{"formula": "Mo₂RuRh₃Si₂", "sg": "I4mm", "case": "-1.6% uniaxial strain along [110]", "xc": "LAK", "calculated band gap [eV]": 0.00}
{"formula": "Pb₃SnS₄", "sg": "C2/m", "case": "+1.5% biaxial strain in the (001) plane, other dimensions held", "xc": "HSE06", "calculated band gap [eV]": 0.65}
{"formula": "Hg5SSe4", "sg": "I4/mmm", "xc": "TM", "calculated band gap [eV]": 0.00}
{"formula": "trigonal elemental selenium", "case": "+1.5% biaxial strain in the (0001) plane", "xc": "r2SCAN+rVV10", "calculated band gap [eV]": 1.17, "lab value": "unstrained Se (P3121): band gap 1.8 eV (298 K)"}
{"formula": "ScGaAlN₃", "sg": "I4mm", "xc": "WC", "calculated band gap [eV]": 0.72}
{"formula": "AgBSe₂", "sg": "C2/m", "xc": "HISS", "calculated band gap [eV]": 0.00}
{"formula": "GaAl₂BAs₄", "sg": "R3m", "xc": "LDA", "calculated band gap [eV]": 0.30}
{"formula": "potassium monouranate", "sg": "I4/mmm", "xc": "r2SCAN+D3(BJ)", "calculated band gap [eV]": 2.24}